PET-OMat-S (machine-learned potential) predicts that monoclinic Nb5TaC3Se6 in Cm (remark: doubtful: it includes the strain energy of another functional's geometry) has an energy of mixing from Nb2CSe2 and Ta2CSe2 in the R-3m structure of -2.946 meV/atom.